DFT results

* solid Ga(CH2tBu)2(acac) (CH2tBu has SMILES CC(C)(C)[CH2-]), molecular crystal, space group P-1, Z = 2 in the primitive cell, hypothetical structure based on the In analogue: r2SCAN-D4//rev-vdW-DF2 (remark: the same calculation in rev-vdW-DF2 missed its lab check on differences between like compounds) energy of sublimation in the static-lattice approximation 99.3 kJ mol⁻¹, enthalpy of sublimation at 298 K, estimated as the static sublimation energy minus 2RT 94.3 kJ mol⁻¹, D4 dispersion contribution to the static sublimation energy 68.5 kJ mol⁻¹
* Ca_Ga at the 180° domain wall parallel to (10-10) in hexagonal wurtzite GaN, IDB* zigzag wall, q = -1, 99 Å² of wall per defect, wall kept planar as it moves: r2SCAN on r2SCAN+rVV10 geometries (remark: not checked against measurements) total barrier to moving the same area of domain wall with no defect present 3.418 eV
* AlH2I(ads) → AlH2(ads) + I(ads) on RhAl(110) with mixed Al/Rh termination: RPBE//rev-vdW-DF2 (remark: a bond is so stretched that an adsorbate may be little more than its pieces; the barrier may be far too high, as the path may not begin at the reactant's lowest pose; the saddle is mainly another motion than the bond's breaking) transition-state energy relative to the adsorbed reactant 0.68 eV
* (2×1)-reconstructed Si(100) carrying one H on every dimer atom, etch step (*Si)2SiF2 + HF(g) + HF(g) → (*Si)SiF3 + *SiH + HF(g) (HF breaking the Si-Si back bond, with a second HF as the proton's relay; once the site has reacted with 1 HF), A = 1.18 nm² per surface cell: r2SCAN+rVV10 (remark: not checked against measurements) total binding energy of the two co-adsorbed molecules before reaction (negative if bound) -0.71 eV
* cleavage of the CrCl3–O bond in gas-phase CrOCl3: r2SCAN-D4//ωB97X-D3(BJ) (remark: not checked against measurements) bond dissociation energy (BDE) at 0 K 4.70 eV
* amorphous HfO2 with 6.7 OH per nm², reaction [C4H10N]* + Hf(NMe2)4 → NMe2* + [C4H10N]Hf(NMe2)3 (Hf(NMe2)4 = tetrakis(dimethylamido)hafnium) at a full inhibitor layer of butylamine (bound by BuNH2 + OH* → C4H10N* + H2O; 4.2 per nm²), less one molecule per cell,, 1.19 nm² cell, gas at 10 Pa: transition-state theory on ωB97M-V//r2SCAN+rVV10 (remark: not checked against measurements; from a constrained structure, not a true saddle; one patch of a glass that a learned potential made; the constraint may raise the top; the products lie above the transition state; with estimated vibrations) log10 of the forward rate constant from the adsorbed state (s⁻¹) at 250 °C 1.0
* Si0.5Ge0.5(100)-2×1 surface with one hydrogen atom bonded to each end of every dimer, inhibitor layer of aniline (bound by aniline → C6H6N* + H*, opening a bond of the surface), slab cell with a surface area of 1.22 nm²: HSE06-D3(BJ)//r2SCAN+rVV10 (remark: r2SCAN+rVV10 missed its lab check on layers' densities and losses; this layer may not form) saturation coverage θ_sat (filled until no sites remain or further molecules gain over 0.5 eV less than the first) 3.3 molecules per nm²
* a-SiO2 with an OH site density of 4.1 sites/nm², HfI4 adsorbed on a full inhibitor layer of butylphosphonic acid (bound by BuPO3H2 + OH* → PC4H10O3* + H2O; 3.4 per nm²), slab cell with a surface area of 1.45 nm²: transition-state theory on rev-vdW-DF2//r2SCAN+rVV10 (remark: not checked against measurements; one patch of a glass that a learned potential made; the slab has a lower form; with estimated vibrations) Arrhenius E_a for molecular desorption at 250 °C 1.22 eV, base-10 logarithm of the rate constant for desorption of the intact molecule in s⁻¹ at 150 °C 3.4, base-10 logarithm of the rate constant for desorption of the intact molecule in s⁻¹ at 250 °C 6.2, base-10 logarithm of the rate constant for desorption of the intact molecule in s⁻¹ at 350 °C 8.1
* V2AlC [P6_3/mmc], interstitial Cu diffusion: DFT-r2SCAN (remark: not checked against measurements) barrier to migration parallel to the (001) plane 0.75 eV, upper limit on the migration energy for diffusion in all three dimensions 7.07 eV, dissolution energy of Cu at the rate-limiting saddle point (reference: bulk copper) 2.84 eV
* the gas-phase dissociation InF(OH) → InF + OH: CCSD(T)//ωB97X-D3(BJ) (remark: not checked against measurements) bond dissociation energy (BDE) at 0 K 1.46 eV
* Sc(CH3CH(CH2)CH3)Br2* + H* → ScBr2* + CH3CH(CH3)CH3* on the Al/Sc-terminated Al3Sc(111) surface: RPBE//rev-vdW-DF2 (remark: this method puts whole depositions too far uphill) Δ_rE for separately adsorbed species -0.36 eV
* Zn-doped Σ13 (31-40)[0001] symmetric tilt grain boundary in hcp Ru, one impurity atom per 0.83 nm²: DFT-PBEsol (remark: the same calculation in r2SCAN missed its lab check) minimum segregation energy over all sites, relative to a substitutional site in bulk Ru (negative if bound) -0.83 eV
* amorphous mixed oxide of indium, gallium and zinc in the atomic proportions 1:3:2, Ga atom (bonded to 4 O; 2.75 Å from the defect) at interstitial H (charge -1; as a hydroxyl; nearest metals Ga at 2.4 Å, Ga at 2.5 Å, Ga at 2.5 Å, Ga at 2.7 Å and In at 3.3 Å): DFT-r2SCAN (remark: not checked against measurements; a learned potential made the glass; it may ionize in a larger cell; metals trap two of the electrons, and in HSE06 such forms are almost never as stable as charge +1; without the cell's charged background, about 0.2 eV higher per unit of positive charge; with the core hole its sign may differ) initial-state Ga 1s core-level binding energy shift relative to the Ga average in the defect-free film -0.03 eV, initial-state ΔBE(Ga 1s) vs. the same atom without the defect -0.04 eV
* LuNi2Si2 [I4/mmm]: RPBE + Boltzmann transport (remark: the same calculation in r2SCAN missed its lab check) electrical resistivity due to phonon scattering at 373 K, current along a 27.4 μΩ-cm, phonon-limited electrical resistivity along c at 373 K 14.9 μΩ-cm, directionally averaged electron-phonon resistivity at 373 K 21.4 μΩ-cm
* amorphous SiCN:H dielectric whose H atomic fraction is 39% (represented by Si36N22C28H54), reaction Si-CH3 + H2S → Si-SH + CH4 of one molecule with one Si-CH3 bond, local environment of one bond selected as typical: 1.87 Å long, 1 H and 3 C on the attacked Si, 3 H and 1 Si on the outgoing C, whose other bonds lie at 105°, 113° and 114° to it: transition-state theory on r2SCAN+rVV10 (remark: not checked against measurements; the glass is a bond-switching model; the highest of 2 saddles; no tunnelling or back reaction) log₁₀ A (pre-exponential factor A in s⁻¹, with zero-point correction, 900 °C) 13.7
* ZrBe5 [P6/mmm], r2SCAN-optimized geometry: LAK ballistic-limit conductance per cross-sectional area, current crossing the (0001) plane 0.356 ×10¹⁵ S/m², ballistic-limit conductance per cross-sectional area, current crossing the (10-10) plane 0.396 ×10¹⁵ S/m², ballistic-limit conductance per cross-sectional area, current crossing the (11-20) plane 0.394 ×10¹⁵ S/m², ballistic-limit conductance per cross-sectional area, current crossing the (10-11) plane 0.386 ×10¹⁵ S/m²
* W(110) surface carrying 7.1 adsorbed chlorine atoms per nm², with no termination before adsorption, removal of one surface atom as WCl5(g), A = 0.85 nm² per surface cell: RPBE//r2SCAN+rVV10 (remark: not checked against measurements; an upper bound) energy of removal at the most favourable site found, using surface ligands where any are needed 7.51 eV
* amorphous Al2O3 with 7.2 OH per nm², N atom (bonded to 2 C and Si, and to Al of the surface) of intact adsorbed SiH(NMe2)3, coverage 0.90 per nm²: HSE06 ΔSCF on r2SCAN+rVV10 geometries (remark: its lab check passed, but had no case like this; one small patch, and a learned potential made the glass; the surface is metastable, as it has a lower form) N 1s binding energy (referenced to the vacuum level of the adsorbate-free surface, calibrated to one measured line) 405.06 eV
* amorphous mixed oxide of indium, gallium and zinc in the atomic proportions 10:1:1, metal atom (of those within 4 Å) whose 1s level changes most at an O vacancy (charge +2): HSE06 on r2SCAN geometries (remark: such values missed their lab check, which had only other elements; a learned potential made the glass; some sites aren't minima in HSE06; some sites include a lasting rearrangement of the glass) mean absolute ¹¹⁵In NQCC (C_Q) for 16 sites occupied by In 293 MHz, smallest ¹¹⁵In NMR quadrupolar coupling magnitude C_Q among 16 sites where the atom in question is indium 101 MHz, largest absolute ¹¹⁵In quadrupole coupling constant C_Q among 16 sites where the atom is In 578 MHz, ¹¹⁵In C_Q magnitude std. dev. (1σ, 16 In sites) 136 MHz
* wz-Al0.75Sc0.25N:Zn,Hf with 8.33% Zn and 8.33% Hf as percentages of all cation sites, σ = 0, monodomain, single SQS configuration, Al28Sc12Hf4Zn4N48: DFT-r2SCAN (remark: not checked against measurements) piezoelectric stress coefficient e33 2.46 C m⁻², piezoelectric stress coefficient e31 -0.68 C m⁻², piezoelectric stress coefficient e15 -0.26 C m⁻², effective piezoelectric stress coefficient e31,f of a clamped film -2.21 C m⁻²
* boron-doped SiGe (F-43m) with a dopant concentration of 8.7×10²⁰ atoms/cm³ (3.7% of the germanium replaced), ordered alloy, neutral dopants in a periodic supercell, undoped r2SCAN lattice parameters, without SOC: DFT-r2SCAN (remark: not checked against measurements) scattering potential of the dopant for valence band holes (product of cell volume and r.m.s. matrix element, wave vector change 0.65 Å⁻¹, 0.43 eV from the band edge) 10 eV Å³
* H_O in a-InZnO (In:Zn = 1:2), +1 charge state, H coordinated by three Zn (1.69, 1.71, 2.15 Å) and 2.67 Å from the closest O: DFT-r2SCAN (remark: a learned potential made the glass; this method's wavenumbers just missed their lab check) ω_max of H (harmonic) 1442 cm⁻¹, H Bader charge -0.45 e
* gas-phase dissociative ionization e⁻ + In(hfac) → In + hfac⁺ (rearranged) + 2 e⁻, hfac: hexafluoroacetylacetonato: B2GP-PLYP-D3(BJ)//ωB97X-D3(BJ) (remark: not checked against measurements) reaction threshold energy from thermochemistry at 0 K 14.47 eV
* an adatom of C on free-standing monolayer 2H-MoS2: DFT-HSE06 (remark: the same atoms are lower as another defect; not checked against measurements) formation energy when neutral (from graphite) 5.38 eV
* amorphous mixed oxide of indium, gallium and zinc in the atomic proportions 1:3:6, O atom (bonded to 1 In, 1 Ga and 2 Zn; 2.91 Å from the defect) at an O vacancy holding one H (charge +1; as H on metal; the missing O was bonded to 1 Ga and 2 Zn; nearest metals Ga at 1.8 Å, Zn at 1.9 Å, Zn at 2.3 Å, Zn at 2.6 Å and Ga at 3.3 Å): DFT-r2SCAN (remark: not checked against measurements; a learned potential made the glass; without the cell's charged background, about 0.2 eV higher per unit of positive charge; with the core hole its sign may differ) initial-state O 1s core-level binding energy shift relative to the O average in the defect-free film 0.81 eV, initial-state ΔBE(O 1s) vs. the same atom without the defect 0.25 eV
* surface reaction N2H4(ads) → 2 NH2(ads) on Mo(110) with 1.7 preadsorbed Cp ligands per nm², lateral cell area: 1.75 nm²: harmonic transition-state theory on rev-vdW-DF2 (remark: this method missed its lab check on clean surfaces' barriers; any barrier to entering the layer is left out) log10 γ (reaction probability per gas-phase collision with the surface, no blocking by the layer, 300 °C) 0.0
* one Ti atom on a free-standing trigonal-prismatic (1H) NbS2 monolayer missing one S atom from its upper face: rev-vdW-DF2 (remark: not checked against measurements) out-of-plane diffusion barrier across the sheet from the top side, from the landing site 1.46 eV, out-of-plane diffusion barrier across the sheet from the bottom side, from the landing site 2.00 eV
* C2H6 adsorbed on bare InP(110), coverage 0.68 per nm², intact: r2SCAN+rVV10 min. nonbonded d(H···In), H in adsorbate, In in surface 2.61 Å, largest change in carbon-hydrogen bond length on adsorption 0.008 Å, largest C-C bond length change upon adsorption -0.002 Å
* MgCuSn [F-43m], averaged over orientations, single crystal with fully diffuse surfaces: r2SCAN + spin-orbit coupling + a Boltzmann size-effect model (remark: not checked against measurements; its bulk resistivity comes from a calculation that missed its lab check) 295 K resistivity of a 5 nm-thick film 15.9 μΩ-cm, 295 K resistivity of a 10 nm-thick film 11.2 μΩ-cm, 295 K resistivity of a 20 nm-thick film 8.67 μΩ-cm, 295 K resistivity of a 50 nm-thick film 7.05 μΩ-cm
* clean GaP(001)-2×4 with mixed dimers, reaction InCH3(g) → InCH3* (adsorption of a growth species), 2.36 nm² cell: r2SCAN+rVV10 (remark: a bond of the slab itself opens; its k-points omit Γ, so the gap may be too wide) computed gap of the thin slab with its surface states (before adsorption) 1.49 eV, computed gap of the thin slab with its surface states (with the molecule adsorbed) 1.40 eV
* gas-phase dissociation SeH(SiMe3) → SeH + SiMe3: B2GP-PLYP-D3(BJ)//ωB97X-D3(BJ) (remark: not checked against measurements) bond dissociation energy (BDE) at 0 K 3.51 eV
* gas-phase reaction Ti(OMe)3(OEt) → Ti(OH)(OMe)3 + C2H4: PBE0-D3(BJ) (remark: not checked against measurements) reaction enthalpy at 298 K 78.2 kJ mol⁻¹, entropy of reaction, ΔS_rxn (T = 298 K, P = 1 bar) 165 J/(mol K)